crystal  symmetry  system  theory  remark  isotropic part of the ²⁹Si hyperfine tensor [MHz]  axial spin-dipolar term b of the ²⁹Si A-tensor (A∥ = a_iso + 2b) [MHz]
3C-SiC  F-43m  O on C's site next to a vacancy of Si, 3C polytype, charge 0, spin 1, about C3v symmetry, nucleus: Si with 4 C at 1.83 to 1.91 Å, 1.83 Å from the atom with the most spin, mean of 6 alike  r2SCAN on HSE06 geometries  the isotropic part lacks core polarization  10.6  -0.48
alpha-quartz SiO2  P3221  B on Si's site, charge +1, spin 1, about C2 symmetry, nucleus: Si with 4 O at 1.60 to 1.63 Å, 3.87 Å from the atom with the most spin, mean of 2 alike  HSE06 hybrid DFT  a lower, rearranged state exists; HSE06, which gave the structure, may spread the hole too far; the isotropic part lacks core polarization  1.16  -0.14
Si  -  B–Fe complex (B_{Si}–Fe_{i}), charge 0, spin 3/2, about C3v symmetry, nucleus: Si with 1 B at 2.13 Å, 3 Si at 2.37 to 2.47 Å and 1 Fe at 2.56 Å, 2.56 Å from the atom with the most spin, mean of 3 alike  DD-PBE0 on HSE06 geometries  the isotropic part lacks core polarization  -3.31  -1.42
β-Si3N4  P63/m  interstitial Ti, charge 0, spin 1, about Ci symmetry, nucleus: Si with 4 N at 1.73 to 1.74 Å, 3.47 Å from the atom with the most spin, mean of 2 alike, the lower in isotropic coupling's size of 2 such  DD-PBE0 on HSE06 geometries  this charge is never the stable one; the isotropic part lacks core polarization  -2.30  0.53